Relaxed structures from a DFT study of the reaction CCHCHCHCHC* → CCHCHCHCC* + H* on Ir(111) precovered with 3.9 N per nm²

They can include metastable forms and reference structures, such as a clean host or a free molecule. Learned potentials proposed many of the starting structures, and made any amorphous part.

A slab (Ir96N4), relaxed in rev-vdW-DF2 with the first 64 atoms held:
100
Lattice="10.9144 0 0 -5.4572 9.4522 0 0 0 30" pbc="T T F"
Ir 1.364 0.788 6
Ir 4.093 0.788 6
Ir 6.822 0.788 6
Ir 9.55 0.788 6
Ir 0 3.151 6
Ir 2.729 3.151 6
Ir 5.457 3.151 6
Ir 8.186 3.151 6
Ir -1.364 5.514 6
Ir 1.364 5.514 6
Ir 4.093 5.514 6
Ir 6.822 5.514 6
Ir -2.729 7.877 6
Ir 0 7.877 6
Ir 2.729 7.877 6
Ir 5.457 7.877 6
Ir 0 0 8.228
Ir 2.729 0 8.228
Ir 5.457 0 8.228
Ir 8.186 0 8.228
Ir -1.364 2.363 8.228
Ir 1.364 2.363 8.228
Ir 4.093 2.363 8.228
Ir 6.822 2.363 8.228
Ir -2.729 4.726 8.228
Ir 0 4.726 8.228
Ir 2.729 4.726 8.228
Ir 5.457 4.726 8.228
Ir -4.093 7.089 8.228
Ir -1.364 7.089 8.228
Ir 1.364 7.089 8.228
Ir 4.093 7.089 8.228
Ir 0 1.575 10.456
Ir 2.729 1.575 10.456
Ir 5.457 1.575 10.456
Ir 8.186 1.575 10.456
Ir -1.364 3.938 10.456
Ir 1.364 3.938 10.456
Ir 4.093 3.938 10.456
Ir 6.822 3.938 10.456
Ir -2.729 6.301 10.456
Ir 0 6.301 10.456
Ir 2.729 6.301 10.456
Ir 5.457 6.301 10.456
Ir -4.093 8.665 10.456
Ir -1.364 8.665 10.456
Ir 1.364 8.665 10.456
Ir 4.093 8.665 10.456
Ir 1.364 0.788 12.684
Ir 4.093 0.788 12.684
Ir 6.822 0.788 12.684
Ir 9.55 0.788 12.684
Ir 0 3.151 12.684
Ir 2.729 3.151 12.684
Ir 5.457 3.151 12.684
Ir 8.186 3.151 12.684
Ir -1.364 5.514 12.684
Ir 1.364 5.514 12.684
Ir 4.093 5.514 12.684
Ir 6.822 5.514 12.684
Ir -2.729 7.877 12.684
Ir 0 7.877 12.684
Ir 2.729 7.877 12.684
Ir 5.457 7.877 12.684
Ir 8.19 0 14.839
Ir 4.096 2.364 14.85
Ir 5.464 0.011 14.9
Ir 1.378 2.36 14.884
Ir 6.824 2.358 14.92
Ir 9.545 2.353 14.919
Ir -0.01 4.726 14.887
Ir 2.739 4.713 14.889
Ir 5.478 4.721 14.928
Ir 8.183 4.727 14.853
Ir -1.378 7.072 14.908
Ir 1.381 7.096 14.901
Ir 4.1 7.091 14.908
Ir 6.822 7.08 14.862
Ir -2.716 9.442 14.927
Ir 5.455 9.444 14.911
Ir 0.064 1.597 17.086
Ir 5.462 1.565 17.139
Ir 8.192 1.569 17.147
Ir 6.844 3.9 17.146
Ir 1.328 3.957 17.071
Ir 2.734 6.237 17.083
Ir 0.043 6.309 17.073
Ir -1.323 8.618 17.069
Ir 4.102 8.649 17.14
Ir 2.684 1.547 17.164
Ir -1.298 3.89 17.159
Ir 4.097 3.989 17.154
Ir -2.679 6.319 17.241
Ir 5.396 6.301 17.169
Ir 1.311 8.624 17.172
Ir -4.101 8.715 17.163
N 4.083 2.366 18.254
N 8.22 4.611 18.302
N 6.733 7.14 18.299
N 2.718 9.421 18.265
